Simulation summary

At the PBE+D3 level, Ga4B2Sb3P3 [P1] (remark: doubtful: it includes the strain energy of another functional's geometry) shows a mixing enthalpy with respect to Cc Ga2BP3 and Cc Ga2BSb3 of 84.34 meV atom⁻¹.